Calculated properties

Within TASK, O interstitial near the amorphous ZrO$_2$/amorphous Al$_2$O$_3$ interface (5.1 Å from interface 2 in a-Al$_2$O$_3$, bonded to 2 O for q = +2 and to 3 Al for q = -2) (remark: one site in one model; the defect moves or rebonds away from this site; not converged with the cell's size; the same calculation in HSE06 missed its lab check) is found to have an effective Hubbard correlation energy U of the defect at charge -1 of -0.30 eV.
Within DFT-HSE06, C on O's site near the interface of amorphous Al2O3 on amorphous InGaZnO4 (1.2 Å into the amorphous InGaZnO4 from interface 1) (remark: one site in one model; one charge is only metastable; a nearby site is lower; a lower state of another sort isn't counted; includes a wider rearrangement of the stack; an unsure charge correction; its depth differs with its charge; this method missed its lab check) is found to have a Fermi level above the amorphous InGaZnO$_4$ VBM at which charge states +6 and +5 have equal formation energy of 4.53 eV.
Within PBEsol ΔSCF on r2SCAN+rVV10 geometries, an F atom (in C4F3; bonded to C; F-C 1.36 Å; one of 2 alike) of reacted hexafluorobutadiene (split into 3 × F (on La) and C4F3 (on La and O)) on bare hexagonal La2O3(0001) (coverage 0.83 per nm²) (remark: its lab check passed, but had no case like this; other products may be lower; a little less sure, as it converged slowly) is found to have an E$_B$(F 1s) (adsorbate-free surface E$_{vac}$ = 0, calibrated to one experimental line) of 691.41 eV.
Within HSE06-D3(BJ)//r2SCAN+rVV10, the reaction N-InMe(NH2)* + NH3 → N-In(NH2)2* + CH4 (co-reactant's ligand exchange; following N-H* + InMe3 → N-InMe2* + CH4 and then N-InMe2* + NH3 → N-InMe(NH2)* + CH4; the grafted In is bonded to one N and two NH2 of the surface) on β-Si$_3$N$_4$(0001) (NH$_2$: 6.0/nm², NH: 6.0/nm²) (calculated in a cell of 1.50 square nanometers) is found to have an E$_{LUMO}$ − E$_{vac}$ of the slab after reaction, with any gaseous byproduct removed of -1.02 eV.
The ligand transfer F* + Si(CH3)4 → CH3* + SiF(CH3)3, which hands CH3 to a top Y atom (originally bonded to 8 F) on YF3(010) (1.66 nm² cell) was studied in rev-vdW-DF2//r2SCAN+rVV10 (remark: not checked against measurements), where its adsorption energy before reaction (negative if bound) equals -0.30 eV, its energy of reaction between the separated reactants and the separated products equals 1.28 eV, its energy of the adsorbed product state with respect to the separated reactants equals 0.70 eV and its ΔE$_{des}$ of the gaseous product equals 0.58 eV.
The recoil ejection of RuCl from the surface of ruthenium (0001) (clean starting surface, added chlorine coverage 7.9 nm⁻²) (kick along the outward normal to the group fragment of 1 Ru and 1 Cl as a whole with ligands that it shared with its neighbours, which has 9 Ru-Ru, 2 Ru-Cl and 2 Cl-Ru bonds to the surface and whose Ru lies 2.09 Å below the highest atom, 0.76 nm² cell at 0 K) was studied in PBEsol on r2SCAN geometries (remark: the same calculation in r2SCAN missed its lab check on differences between elements' cohesive energies), where its frozen-atom removal energy (to take neutral fragment of 1 Ru and 1 Cl far away with every atom frozen) equals 9.85 eV.
The band of the symmetric Si-O stretch of O bonded to Ga and Si (mixed with the Ga-O stretch of O bonded to Ga and Si; one mode per cell) at the reacting site after the step O-H* + O-SiH2(NEt2)* → (O)2SiH2* + HNEt2 (earlier: SiH2(NEt2)2 binds at O-H and loses NEt2 as HNEt2) on OH-terminated amorphous InGaZnO$_4$ (6.9 OH nm⁻²) (cell covering 1.2 square nanometres) was studied in DFT-PBEsol (remark: one small patch, and a learned potential made the glass; the product may have lower forms), where its d$_{avg}$ of the bonds involved in the stretching mode equals 1.639 Å.
Within r2SCAN+rVV10 on rescaled rev-vdW-DF2 geometries, indiffusion of atomic fluorine at the aluminum/cobalt-terminated CoAl(110) surface (F coverage 4.4 nm⁻² (3 per cell), least strongly bound atom, lowest-energy adsorption site → lowest-energy subsurface site (depth ≤ 2.15 Å), others stay on the surface) (remark: not checked against measurements; the slab may have a lower magnetic state) is found to have an E$_a$ (overall, without ZPE) of 4.92 eV.
Within a mean-field microkinetic model on optB88-vdW//rev-vdW-DF2 (worse than guessing on published processes), thermal ALD of RuAl on Al/Ru-terminated RuAl(110) from Ru(dmbd)(CO)3, then AlH3(N(CH3)3) (doses: 10 Pa for 2 s then 100 Pa for 10 s, with 5 s purges, dmbd: 2,3-dimethylbutadiene) (remark: this model missed its lab check; the model has no sink for the precursor's carbon, so any that stays limits growth; the cycles deposit an excess of the co-reactant's metal, off the film's composition, with solid C favoured; the co-reactant alone keeps depositing its own metal) is found to have a net Al growth per cycle at 300 °C of 1.2e+07 atoms/nm², a net Ru growth per cycle at 300 °C of 2.0 atoms/nm², a net Al growth per cycle at 400 °C of 1.1e+07 atoms/nm² and a net Ru growth per cycle at 400 °C of 2.1 atoms/nm².
the oxidation by aqueous H$_2$SO$_5$ of the Si-Si bond at a (100)-like SiF$_2$-Si edge site of the H-terminated Si10 cage model of silicon (3 extra waters included explicitly, relative to the preassociated etchant at 1 M, multistep oxidation path) was studied in r2SCAN-D4/SMD//B3LYP-D4 (remark: this method missed its lab check), where its Gibbs free energy of the reactant complex relative to the separated reactants at 25 °C equals 36.5 kJ/mol, its ΔG at 25 °C from the separated reactants to the first transition state (Si–O bond formation with hydrogen transfer) equals 69.1 kJ/mol, its ΔG(INT) vs. separated reactants (adduct, 25 °C) equals 58.5 kJ/mol, its free energy of the second transition state (Si–O bond forming, Si–Si and O–O bonds breaking, hydrogen transfer) with respect to the isolated reactants at 25 °C equals 54.8 kJ/mol and its G$_{rel}$ of the product complex (25 °C, reference: infinitely separated reactants) equals -482.3 kJ/mol.
Within r2SCAN+rVV10, hydroxylated monoclinic HfO$_2$(001) (7.6 bridging OH per nm²) with adsorbed N$_2$O (undissociated, 0.95 molecules/nm²) is found to have a net charge of the adsorbed species by Bader partitioning of 0.00 e and a vacuum energy level shift on adsorption of -0.30 eV.
Within r2SCAN-D4//ωB97X-D3(BJ), the gas-phase reaction Hf(CH3O)(MeCp)2(CH3) + Si(O)(OSiH3)2 → Hf(OSi(OSiH3)2(cyclo[C(CH3)CHCHCHCH]))(CH3O)(MeCp)(CH3) (second reactant: a molecular model of a silanone, which is an Si=O; surface modeled: silica) (remark: not checked against measurements) is found to have an enthalpy of the singlet transition state relative to the separated reactants at 298 K of 5.0 kJ/mol.